Calculated properties

S substituting for Si at the coincidence interface of Pnma NiSi(010) with Ta-terminated WC-type TaN(0001), 1 solute per 1.42 nm², 5:19 surface unit cell match, twist angle 7.4°, TaN strain 3.5% and -3% by RPBE (remark: the same calculation in r2SCAN missed its lab check; an idealized interface, with no sites tried inside the TaN; the fracture surfaces are metastable; the conductor would break within itself first) => ΔW_sep per solute atom (Rice-Wang), solute on the TaN fracture surface, negative for embrittlement -2.77 eV
an intermediate of the gas-phase ligand exchange HfF4 + AlH3 → HfHF3 + AlH2F, singlet, with both the old and the new bonds by ωB97M-V//ωB97X-D3(BJ) (remark: not checked against measurements) => enthalpy at 298 K with respect to the infinitely separated reactants -109.5 kJ mol⁻¹
amorphous In-Ga-O with In:Ga = 1:1, O atom (bonded to 3 In and 1 Ga at 1.91 to 2.27 Å), quenched structure 2, no defects by r2SCAN with semicore states (remark: such values missed their lab check; a learned potential made the glass) => C_Q(¹⁷O) -0.96 MHz
(2×1)-reconstructed Si(100) carrying one H on every dimer atom, etch step (*Si)2(*SiH)SiH + HBr(g) → (*Si)2SiHBr + *SiH2 (HBr breaking the Si-Si dimer bond), lateral cell area of 1.18 nm² by r2SCAN+rVV10 => zero-point correction to the activation barrier from the adsorbed state -0.02 eV, change in zero-point energy from the separated reactants to the transition state -0.01 eV, zero-point energy correction to the pre-reaction adsorption energy 0.01 eV, ZPE(product) − ZPE(separated reactants) 0.08 eV
a-Hf₂Si₂O₅N₂, reaction Si-N + HF → Si-F + H-N of one molecule with one Si-N bond, for one 1.69 Å bond between the attacked Si (bound to 3 O, 1 N) and the leaving N (bound to 1 Si, 3 Hf, at 95°, 97° and 138° to the bond), selected for a low-energy transition state by r2SCAN+rVV10 (remark: a learned potential made the glass; other bonds change too; the molecule falls apart with no barrier; the attacked bond doesn't fully break) => ZPE correction to the reaction energy (from the gas-phase molecule and pristine glass) 0.09 eV
amorphous mixed oxide of indium, gallium and zinc in the atomic proportions 1:3:2, O atom (neighbours Ga at 1.86 Å (which has 4 O), Ga at 1.88 Å (3 O), Zn at 1.97 Å (4 O); 2.87 Å from the defect) at an O vacancy (charge +1; the missing O was bonded to 2 Ga and 1 Zn; nearest metals Ga at 1.7 Å, Zn at 2.9 Å, Ga at 3.0 Å, Ga at 3.1 Å and Ga at 3.3 Å) by HSE06 on r2SCAN geometries (remark: not checked against measurements; a learned potential made the glass; this form is never the stable one in HSE06) => Fermi contact coupling A_iso of ¹⁷O -82.0 MHz, ¹⁷O hyperfine coupling Axx (smallest-magnitude principal value) -71.0 MHz, ¹⁷O HFC tensor principal value of intermediate magnitude -72.0 MHz, principal ¹⁷O hyperfine coupling constant of largest magnitude -104 MHz
ferroelectric orthorhombic HfO₂, Ag in an interstitial position, at the global minimum of its migration energy profile by hybrid DFT (HSE06) (remark: a rival form or path lies close; not checked against measurements) => defect relaxation volume in charge state +1 at EF = E_VBM 17.8 Å^3, ΔV_rel (q = +1, EF = EC) 19.2 Å^3
low-density a-InGaZnO₄ model with ρ = 5.53 g·cm⁻³, Zn atom (bonded to 4 O; to 5 O without the defect; 3.78 Å from the defect) at an O vacancy (charge +2; the missing O was bonded to 2 In and 1 Ga; nearest metals In at 2.4 Å, In at 2.5 Å, Ga at 2.9 Å, Ga at 3.0 Å and Zn at 3.1 Å) by DFT (r2SCAN) (remark: such values missed their lab check; a learned potential made the glass) => ⁶⁷Zn C_Q -22.0 MHz, EFG asymmetry parameter η 0.63
Si(001)–SiO₂ interface, O atom (bonded to 1 P at 1.61 Å and 1 Si at 1.61 Å with an angle of 173°; bonded to the added P; 3.8 Å into the amorphous SiO2 from the interface) at a Si dangling bond (backed by three O) with P in place of the Si (charge 0; 3.1 Å into the amorphous SiO2 from the interface) in a stack by HSE06 ΔSCF (remark: atoms' shifts narrowly missed their lab check; one small model of the interface) => O 1s core-level shift relative to the same atom in the defect-free structure 0.01 eV
beta-Si₃N₄, vacancy on the N sublattice next to H in an interstitial position, charge +1, spin 1/2, on the N site with 3 Si at a mean 1.73 Å, about Cs symmetry, nucleus: N with 3 Si at 1.70 to 1.73 Å, 4.67 Å from the atom with the most spin by r2SCAN on HSE06 geometries (remark: this charge is never the stable one) => ¹⁴N nuclear quadrupole coupling constant -2.00 MHz, atomic spin population (Voronoi partitioning) 0.035 electrons
single gas-phase pair of neutral B and K atoms, for the lowest-energy unrestricted determinant found by scalar-relativistic r2SCAN => difference between the numbers of majority- and minority-spin electrons at 1.3 Å 2, difference between the numbers of majority- and minority-spin electrons at 1.4 Å 2, difference between the numbers of majority- and minority-spin electrons at 1.5 Å 2, difference between the numbers of majority- and minority-spin electrons at 1.6 Å 2, difference between the numbers of majority- and minority-spin electrons at 1.8 Å 2, difference between the numbers of majority- and minority-spin electrons at 2 Å 2
gaseous InH2(NH2)⁻, doublet, anion of: amidodihydridoindium by ωB97X-D3(BJ) => central atom–ligand distance d(In–H) 1.789 Å, In-N internuclear distance 2.144 Å, θ(H–In–H) 113 degrees, hydrogen–indium–nitrogen angle 107 degrees